Simulation summary

When CaPb3 [Pm-3m] is calculated with PBEsol + SOC, the phonon energy ħω below which 50% of the resistivity ρ(77 K) arises is 6.7 meV.